Calculated properties

At the LAK on r²SCAN geometries level, Ge (Fd-3m) with Cd on 3.12% of the Ge sites (1.4×10²¹ cm⁻³) (periodic array of neutral dopants, at the undoped r2SCAN lattice, no spin-orbit coupling, conduction band edge taken at L) (remark: not checked against measurements) shows a dopant scattering potential for holes (rms matrix element times cell volume, between states 0.78 Å⁻¹ apart and 0.40 eV from the band edge) of 220 eV Å³.
At the harmonic transition-state theory on r²SCAN+rVV10//rev-vdW-DF2 level, H scission step BH2OC(CF3)(CHC(CF3)(O))* → BHOC(CF3)(CHC(CF3)(O))* + H* on the (100) facet of Ir (remark: the same calculation in rev-vdW-DF2 missed its lab check on barriers) shows a log10 of the backward rate constant in s⁻¹ (300 °C, per site at unit coverages) of -0.3 and a log10 of the reaction probability per collision from the gas (300 °C) of 0.0.
According to HSE06-D3(BJ)//r²SCAN+rVV10, the etch step (*Ge)GeF3 + Br(g) → *Ge• + GeBrF3(g) (Br• breaking the last Ge-Ge back bond; once the site has reacted with 2 F2) on F-terminated Ge(110) with one F per top-layer Ge atom (1.36 nm² cell) (remark: not checked against measurements; other bonds change too; without the halogen atom's spin-orbit coupling) has a reaction energy (from the separated reactants to the separated products) of -1.67 eV and a reaction energy (from the separated reactants to the adsorbed products, before desorption) of -2.17 eV.
According to harmonic transition-state theory on optB88-vdW//rev-vdW-DF2, the TiSi2(131) surface step SiFCH3(ad) → SiCH3(ad) + F(ad) (Strukturbericht C54, Si/Ti-terminated, cell edges a < b < c) (remark: the same calculation in rev-vdW-DF2 missed its lab check on barriers; no saddle, as the path falls straight to the products; a reactant or product has no intact minimum) has a log10 of the backward rate constant in s⁻¹ (300 °C, per site at unit coverages) of 7.7.
At the r²SCAN level, a Zn atom (bonded to 4 O; 3.22 Å from the defect) at an O vacancy holding one H (charge -1; as H on metal; the missing O was bonded to 1 In and 3 Zn; nearest metals Zn at 1.8 Å, Zn at 2.0 Å, Zn at 2.2 Å, In at 2.7 Å and Zn at 3.0 Å) in amorphous InZnO_x (In/Zn = 1/5) (remark: not checked against measurements; a learned potential made the glass; it may ionize in a larger cell; metals trap two of the electrons, and in HSE06 such forms are almost never as stable as charge +1; includes a lasting rearrangement of the glass; without the cell's charged background, about 0.2 eV higher per unit of positive charge; with the core hole its sign may differ) shows an initial-state Zn 1s binding-energy shift (relative to its element's mean in the defect-free film) of 0.15 eV and an initial-state Zn 1s binding-energy shift (relative to the same atom without the defect) of -0.04 eV.
According to r²SCAN on r²SCAN+rVV10 geometries, a C atom (bonded to 3 H and Al, and to Hf of the surface) of intact adsorbed AlMe3 on amorphous HfO2 surface at a coverage of 6.7 F atoms per nm² (coverage 0.84 per nm²) (remark: one small patch, and a learned potential made the glass; the surface is metastable, as it has a lower form) has a Bader charge of C (ground state) of -0.78 e, a Bader charge of C (with the core hole, counting its charge) of -1.38 e and an adsorbate's gain of Bader electrons with the core hole (which overstates the charge transfer) of 0.15.
At the HSE06 ΔSCF on r²SCAN+rVV10 geometries level, a Si atom (in C2H9N2Si; bonded to H and 2 N, and to O of the surface) of the adsorbed product of the step O-SiH(NMe2)2* + NH3 → O-SiH(NH2)(NMe2)* + HNMe2 (earlier: SiH(NMe2)3 binds at O-H and loses NMe2 as HNMe2) on hydroxylated α-cristobalite SiO2(101) (single silanols, 4.9 OH/nm²) (coverage 0.61 per nm²) (remark: not checked against measurements; the product may have lower forms) shows a core-level Si 2p3/2 binding-energy shift (relative to Si bonded to H and 3 N in gaseous SiH(NMe2)3) of 1.42 eV.
At the transition-state theory with Eckart tunneling on PW6B95-D3(BJ)//ωB97X-D3(BJ) level, the protolysis reaction Co(CH2CHCH2)(CO)3(g) + (CH3)3CNH2(g) → Co((CH3)3CNH)(CO)3(g) + CH3CHCH2(g) (remark: the same calculation in ωB97M-V missed its lab check on rates; needs a change of spin, so may be far slower) shows a log10 of the rate constant in cm³ molecule⁻¹ s⁻¹ (100 °C, triplet path, high-pressure limit) of -31.1, a log10 of the rate constant in cm³ molecule⁻¹ s⁻¹ (200 °C, triplet path, high-pressure limit) of -27.6, a log10 of the rate constant in cm³ molecule⁻¹ s⁻¹ (300 °C, triplet path, high-pressure limit) of -25.3 and a log10 of the rate constant in cm³ molecule⁻¹ s⁻¹ (400 °C, triplet path, high-pressure limit) of -23.5.
According to harmonic transition-state theory on optB88-vdW//rev-vdW-DF2, the reaction Ru(C6H6)(chd)* → Ru(chd)* + C6H6* on Al-terminated RuAl(100) precovered with 14.9 Al per nm² (1.61 nm² cell, chd: 1,3-cyclohexadiene) (remark: the same calculation in rev-vdW-DF2 missed its lab check on clean surfaces' barriers; the barrier may be too high, as the path starts above the reactants' lowest state; the layer is metastable; DFT didn't follow the whole path; may be too fast, as any rise to the separated fragments isn't counted) has a log10 of the forward rate constant in s⁻¹ (200 °C) of -4.1, a log10 of the forward rate constant in s⁻¹ (300 °C) of -1.4, a log10 of the forward rate constant in s⁻¹ (400 °C) of 0.5 and a log10 of the reaction probability per collision from the gas (300 °C) of -10.5.
According to rev-vdW-DF2, the band of the Mo-O stretch of O bonded to Mo (the lower in wavenumber of 2 such; one mode per cell) at the reacting site after the step S-H* + MoO2Cl2 → S-MoO2Cl* + HCl on zinc-blende ZnS(110), with one H2S for each top Zn, a third of them split into SH and H (1.2 nm² cell) (remark: the product may have lower forms) has a harmonic wavenumber of 910 cm-1.
According to HSE06 on r²SCAN geometries, an O atom (bonded to 1 In, 1 Ga and 1 Zn; 3.31 Å from the defect) at an O vacancy holding one H (charge -1; as H on metal; the missing O was bonded to 1 In, 1 Ga and 1 Zn; nearest metals Zn at 1.7 Å, In at 1.9 Å, Ga at 2.3 Å, Ga at 2.6 Å and Ga at 3.1 Å) in amorphous InGaZnO4 (remark: such values missed their lab check; a learned potential made the glass; it may ionize in a larger cell; metals trap two of the electrons, and in HSE06 such forms are almost never as stable as charge +1) has a quadrupole coupling C_Q of ¹⁷O of 4.78 MHz.
According to HSE06 on r²SCAN geometries, an H atom (of a hydroxyl; nearest O at 1.020 and 1.54 Å; its O has In at 2.17 Å (which has 6 O), In at 2.20 Å (6 O), In at 2.44 Å (6 O)) at interstitial H (charge +1; as a hydroxyl; nearest metals In at 2.5 Å, In at 2.6 Å, In at 2.8 Å, Ga at 2.8 Å and In at 3.1 Å) in amorphous InGaO_x (In/Ga = 2/1) (remark: such values missed their lab check, which had only other elements; a learned potential made the glass) has a quadrupole coupling C_Q of ²H of 0.151 MHz and a field-gradient asymmetry η of 0.07.
According to DD-PBE0 on HSE06 geometries, the Pd_Ti defect in rutile titanium(IV) oxide (charge +2, spin 1, about Cs symmetry, nucleus: Pd with 6 O at 1.94 to 1.97 Å, part of the defect, 1.94 Å from the atom with the most spin) (remark: transition-metal guests' couplings missed their lab check; a lower, rearranged state exists; the orbital term is left out, and may be large) has an axial ¹⁰⁵Pd hyperfine coupling b (A∥ = a + 2b) of -3.93 MHz.
According to DD-PBE0 on HSE06 geometries, the Hf_Al-Ti_Al complex in aluminium nitride (charge 0, spin 1, about C1 symmetry, nucleus: Al with 4 N at 1.86 to 1.91 Å, 3.2 Å from the atom with the most spin) (remark: the isotropic part lacks core polarization) has an isotropic ²⁷Al hyperfine coupling a of 10.6 MHz and an axial ²⁷Al hyperfine coupling b (A∥ = a + 2b) of 0.83 MHz.
At the DFT-LDA level, perovskite BaZrO3 with 2 Gd substituting for Ba and 1 Ba vacancy per 8 formula units (lowest arrangement found, stress-free, space group Pmm2, pseudocubic axes a ≤ b ≤ c) (remark: the same calculation in r2SCAN+rVV10 missed its lab check) shows a soft-mode frequency along a of 240 cm-1, a soft-mode frequency along b of 203 cm-1, a soft-mode frequency along c of 142 cm-1, a soft-mode share of the ionic permittivity along a of 0.21, a soft-mode share of the ionic permittivity along b of 0.13 and a soft-mode share of the ionic permittivity along c of 0.11.
According to r²SCAN molecular dynamics, the recoil ejection of O from the surface of unterminated α-MoO3(010) (kick along the outward normal to the O atom, which has 2 O-Mo bonds to the surface and lies 1.95 Å below the highest atom, 1.29 nm² cell at 0 K, one trajectory after a recoil of 10.34 eV) has a rise of the O (at 4.88 fs) of 0.54 Å, a rise of the O (at 10.13 fs) of 1.07 Å, a rise of the O (at 15.29 fs) of 1.51 Å, a rise of the O (at 22.89 fs) of 2.04 Å, a rise of the O (at 32.34 fs) of 2.57 Å and a rise of the O (at 44.76 fs) of 3.08 Å.